Computed values

| Crystal | Case | Theory | Remark | Result |
|---|---|---|---|---|
| amorphous InGaZnO₄ generated with a cooling rate of 3 K/ps | O atom (bonded to 1 In, 2 Ga and 1 Zn; to 1 In, 1 Ga and 1 Zn without the defect; 2.48 Å from the defect) at an O vacancy holding two H (charge 0; as two H on metals; the missing O was bonded to 3 Ga; nearest metals Ga at 1.6 Å, Ga at 2.1 Å, Ga at 2.8 Å, Ga at 2.9 Å and Zn at 3.3 Å) | LAK on r²SCAN geometries | such values missed their lab check; a learned potential made the glass; includes a lasting rearrangement of the glass | quadrupole coupling C_Q of ¹⁷O 3.67 MHz |
| In-Ga-Zn oxide (amorphous, 3:1:1 metal atomic ratio) | O atom (bonded to 2 In and 1 Ga; 3.05 Å from the defect) at an O vacancy holding one H (charge +1; as H on metal; the missing O was bonded to 2 In and 1 Zn; nearest metals In at 1.9 Å, In at 2.2 Å, Zn at 3.0 Å, Ga at 3.2 Å and In at 3.7 Å) | r2SCAN meta-GGA | such values missed their lab check; a learned potential made the glass; includes a lasting rearrangement of the glass | quadrupole coupling C_Q of ¹⁷O 4.05 MHz; field-gradient asymmetry η 0.84 |
| a-InGaO (In:Ga = 1:5) | O atom (bonded to 4 Ga; 3.89 Å from the defect) at an O vacancy (charge +2; the missing O was bonded to 2 In and 2 Ga; nearest metals Ga at 2.0 Å, In at 2.4 Å, In at 3.0 Å, Ga at 3.1 Å and In at 3.3 Å) | r2SCAN meta-GGA | such values missed their lab check; a learned potential made the glass; includes a lasting rearrangement of the glass; the sign means little, as η is near 1 | quadrupole coupling C_Q of ¹⁷O -2.10 MHz; field-gradient asymmetry η 0.92 |
| amorphous In-Ga-Zn oxide (In:Ga:Zn = 1:1:4) | O atom (bonded to 1 In and 4 Zn; to 1 In and 3 Zn without the defect; 3.88 Å from the defect) at interstitial H (charge -1; as a hydroxyl; nearest metals Zn at 2.2 Å, Zn at 2.3 Å, In at 2.5 Å, Zn at 2.7 Å and Zn at 2.9 Å) | r2SCAN meta-GGA | such values missed their lab check; a learned potential made the glass; metals trap two of the electrons, and in HSE06 such forms are almost never as stable as charge +1; includes a lasting rearrangement of the glass | quadrupole coupling C_Q of ¹⁷O 2.29 MHz; field-gradient asymmetry η 0.89 |
| In-Ga-Zn oxide (amorphous, 2:1:1 metal atomic ratio) | O atom (bonded to 2 In and 1 Ga; 3.00 Å from the defect) at an O vacancy (charge 0; the missing O was bonded to 3 In and 1 Ga; nearest metals In at 1.8 Å, Ga at 1.9 Å, In at 2.6 Å, In at 3.4 Å and In at 3.6 Å) | LAK on r²SCAN geometries | such values missed their lab check; a learned potential made the glass | quadrupole coupling C_Q of ¹⁷O 3.99 MHz |
| amorphous In-Ga-Zn oxide (In:Ga:Zn = 4:1:1) | O atom (bonded to 2 In, 1 Ga and 1 Zn at 1.89 to 2.40 Å), defect-free, quenched sample 3 | r²SCAN with semicore states | such values missed their lab check; a learned potential made the glass | quadrupole coupling C_Q of ¹⁷O 2.01 MHz |